Compound  Method  Result
vanadium nitride (100)/TaIr₃(100) interface  r²SCAN+rVV10  work of interfacial separation 3.23 J/m^2; shortest interatomic distance across the interface 2.09 Å; ΔΦ (VN relative to TaIr₃) -1.37 eV
strontium disulfide (001)/Cu₂SiS₃(010)  r²SCAN+rVV10 with HSE06 band edges  valence-band offset (SrS₂ minus Cu₂SiS₃) 0.616 eV; conduction-band offset (SrS₂ minus Cu₂SiS₃) 0.486 eV